Within DFT (r2SCAN), interstitial H in amorphous In-Ga-Zn oxide (In:Ga:Zn = 2:1:1) (Fermi level at the conduction band minimum, against ½H2) (remark: a learned potential made the glass; the activation energy is too high, to judge by measurements) is found to have a standard deviation over samples of the lowest formation energy plus long-range migration barrier, charge +1 of 0.07 eV.

Within DD-PBE0, interstitial H in amorphous In-Hf-O with an In/Hf atomic ratio of 5/1 (Fermi level at the conduction band minimum, against ½H2) (remark: a learned potential made the glass; the activation energy is too high, to judge by measurements on In-Ga-Zn oxides) is found to have a standard deviation over samples of the lowest formation energy plus long-range migration barrier, charge +1 of 0.06 eV.

interstitial H in a non-crystalline In-Hf-Zn mixed oxide (In:Hf:Zn = 3:1:2 by moles of metal) (Fermi level at the conduction band minimum, against ½H2) was studied in DFT (r2SCAN) (remark: a learned potential made the glass; the activation energy is too high, to judge by measurements on In-Ga-Zn oxides), where its standard deviation over samples of the lowest formation energy plus long-range migration barrier, charge +1 equals 0.08 eV.

Within HISS, interstitial H in amorphous In-Zn-O with an In/Zn atomic ratio of 1/5 (Fermi level at the conduction band minimum, against ½H2) (remark: a learned potential made the glass; the activation energy is too high, to judge by measurements) is found to have a standard deviation over samples of the lowest formation energy plus long-range migration barrier, charge +1 of 0.13 eV.

interstitial H in non-crystalline SnO₂ (Fermi level at the conduction band minimum, against ½H2) was studied in HISS (remark: a learned potential made the glass; the activation energy is too high, to judge by measurements on In-Ga-Zn oxides), where its standard deviation over samples of the lowest formation energy plus long-range migration barrier, charge +1 equals 0.19 eV.